ωB97X-D3(BJ) predicts that gaseous Cr(CO)4(SMe2)⁻ (doublet, anion of: tetracarbonyl(dimethyl sulfide)chromium) has a zero-point energy of 3.036 eV.
ωB97X-D3(BJ) predicts that gaseous LaCl3(thf)⁻ (doublet, anion of: trichloro(tetrahydrofuran)lanthanum) has a zero-point energy of 3.318 eV.
ωB97X-D3(BJ) gives gaseous Zr(tBu)(OMe)3 (name: (tert-butyl)trimethoxozirconium) a zero-point energy of 6.659 eV.
ωB97X-D3(BJ) gives gaseous VCpF⁺ (triplet, cation of: (cyclopentadienyl)fluorovanadium) a zero-point energy of 2.391 eV.
ωB97X-D3(BJ) predicts that gaseous SbMe2(tBu)⁺ (doublet, cation of: (tert-butyl)dimethylantimony) has a zero-point energy of 5.306 eV.
ωB97X-D3(BJ) gives gaseous PtHMe(cod)⁺ (doublet, cation of: (1,5-cyclooctadiene)hydrido(methyl)platinum) a zero-point energy of 6.218 eV.
ωB97X-D3(BJ) gives gaseous Te(OiPr)2⁻ (doublet, anion of: diisopropoxotellurium) a zero-point energy of 5.283 eV.
ωB97X-D3(BJ) gives gaseous S(OtBu)2⁻ (doublet, anion of: bis(tert-butoxo)sulfur) a zero-point energy of 6.809 eV.